Computed values

We ran r2SCAN on the recoil ejection of Br from the surface of surface obtained by adding 4.8 Br atoms per nm² to bare Mo(110) (0.84 nm² slab at 0 K, outermost Br launched along the outward normal, 3 bonds to substrate Mo) and found that its mean length of its Br-Mo bonds to the surface (before the kick) is 2.71 Å, its q_Bader of the kicked Br (before the kick) is -0.53 e and its average Bader charge on the bonded Mo neighbours prior to recoil is 0.12 e.